Calculated properties

| crystal | symmetry | case | method | average volume per atom [Å³/atom] |
|---|---|---|---|---|
| TaAlGe | I4mm | - | DFT (r2SCAN) | 16.2 |
| C$_3$SiZr$_8$ | R$\bar{3}$m, No. 166 | 8 GPa | PET-MAD-S 1.6 (machine-learned potential) | 17.7 |